zinc tin oxide Zn₂SnO₄ (P4₁22, no. 91), gold interstitial defect
functional: r²SCAN
Bader charge of the Au atom in charge state +1: 0.44 e